According to WC, SrCaAu₂Ga₂ [P3̄m1] has an E_form of -0.71 eV atom⁻¹. According to r2SCAN meta-GGA, CsGaTe2 [C2/c] has an average Te-site bond length (2 nearest neighbors) of 2.640 angstrom. At the HSE06 hybrid DFT level, NaCdIrH₆ [F4̄3m] shows a calculated lowest direct bandgap of 4.899 eV. At the MACE-MPA-0 (machine-learned potential) level, CsKSe [P42/mmc] (on the lattice of CsKS) shows a softest optical mode frequency at q = 0 (negative if unstable) of 28.40 cm-1. At the PBEsol0 level, In2GaAlSb3As [P1] shows a calculated lowest direct bandgap of 1.558 eV. At the SevenNet-l3i5 (machine-learned potential) level, Sr₂GaSn [Amm2] shows an atomic volume of 33.4 Å^3/atom. According to SevenNet-l3i5 (machine-learned potential), GaB4As3PSb [P1] has an atomic volume of 15.6 Å^3/atom. According to B3LYP, In2Al2GaSb4As [Imm2] has a calculated lowest direct bandgap of 0.947 eV. At the DFT (PBEsol) level, LiZnSBr [P3m1] shows a bulk modulus of 45 GPa. At the optB88-vdW level, MgCd₃S₃Se [P3m1] (remark: without LO-TO splitting) shows a highest Γ-point phonon frequency of 317 cm-1. According to r2SCAN meta-GGA, ordered Ta₂W₀.₅Mo₀.₅ [Amm2] has a mean separation ⟨d⟩ between tantalum and its 8 closest neighbors of 2.830 angstrom. At the r2SCAN meta-GGA level, Y4Te3Se5 [Fmm2] shows a calculated E_gap of 0.00 eV. At the r2SCAN meta-GGA level, Co₄Hf₃V [Im3̄m] shows an atomic volume of 15.0 Å^3/atom. At the PET-OMat-S (machine-learned potential) level, YAgSSe [Cmm2] (uniaxial [010] strain of +2.25%, laterally clamped) shows a strain energy of 3.754 meV/atom and a uniaxial stress (+ tensile, − compressive) of 2.215 GPa. At the HISS level, In₃Ga₂As₄Sb [R3m] (at p = 4.5 GPa) shows an atomic volume of 25.3 Å^3/atom. At the DFT (PBEsol) level, ZnNbF₆ [P312] (biaxially strained by +2.4% in the (0001) plane) shows a density of states N(E) averaged over approximately EF ± 0.2 eV of 1.620 states/eV per atom, a strain energy of 3.199 meV/atom and a mean in-plane normal stress in the tension-positive convention of 1.417 GPa. At the r2SCAN meta-GGA level, gallium antimonide (GaSb) [R3̄m] (uniaxially strained by +2% along [0001]) shows a mean strain normal to the load axis of -0.358 %. At the DFT (PBEsol) level, ScRhGa [P6̄m2] shows a softest optical mode frequency at q = 0 (negative if unstable) of 89.47 cm-1. According to DFT (PBEsol), RuCo₂Ga [Fm3̄m] has a softest optical mode frequency at q = 0 (negative if unstable) of 176.8 cm-1. According to r2SCAN meta-GGA, Sr₂ZnO₂Br₂ [C2/m] (biaxially strained by +0.5% in the (100) plane) has a longest O–X distance (X = first-shell neighbor) of 1.790 angstrom and an out-of-plane strain ε⊥ for the (100) orientation of -0.349 %. At the r²SCAN-L level, ZrInSn2 [P4/mmm] shows an atomic volume of 23.7 Å^3/atom. At the HSE06+D3(BJ) level, NbBSe [R3̄m] shows an E_form of -1.00 eV atom⁻¹. According to DFT (PBEsol), ScGaO₃ [P6₃/mmc] (remark: without LO-TO splitting) has a highest Γ-point phonon frequency of 672 cm-1. According to DFT (PBEsol), HfNbN [Pmn2₁] has a softest optical mode frequency at q = 0 (negative if unstable) of 131.1 cm-1, an EPC constant λ of 0.214 and an electron mean free path λ (300 K) of 9.298 nm.